Compound & Symmetry & System & Theory & Remark & Result \\
\hline
HfZrTiPtS8 & P2/m & - & LDA & doubtful: it includes the strain energy of another functional's geometry & energy of mixing from Zr2TiPtS8 and Hf2TiPtS8 in the P2/m structure 0.214 meV/atom \\
Ag4Sn & I4/m & (101) slab, film 3.5 angstroms in thickness & r2SCAN & - & surface energy 0.92 J/m² \\
MgMoF6 & C2/m & - & rVV10 & - & volume 12.9 Å³ per atom \\
In3GaAl3N7 & Cm & - & PBEsol & - & volume 12.6 Å³ per atom \\